Calculated properties

Compound  Space group  Case  Functional  Harmonic mean of the directional hole effective masses [m₀]
C₂₆H₁₀F₂N₄S₂  P1̄  3 GPa  HLE17  1.444